First-principles data

Q: What does r2SCAN give for infinite-layer SrCuO2 in P4/mmm?
A: The density is 5.78 g/cc and the E<sub>coh</sub> per atom is 4.77 eV per atom.
Experimentally, SrCuO2 (Cmcm) has a density of 5.32 g/cm³ (single crystal, X-ray density).